Calculated properties

Calculations on a Wulff-shaped particle of α-PbO2-type (Pbcn) TiO2 (with water at a chemical potential of -1.0 eV from a free molecule's energy at 0 K, from bulk and surface energies alone) with PBEsol on r²SCAN+rVV10 geometries (remark: the same calculation in r2SCAN+rVV10 missed its lab check; probably wrong, as the bulk phases come out in the wrong order) yield an equivalent sphere diameter above which it is more stable than the rutile (P42/mnm) phase (at that phase's density) of 9.2 nm.